Calculated properties

At the DFT-PBEsol level, WN (tungsten mononitride) [C2/m] shows a closest interatomic contact involving tungsten of 2.069 Å.

According to DFT-HSE06, HgWO4 [C2/c] has a closest interatomic contact involving tungsten of 1.806 Å.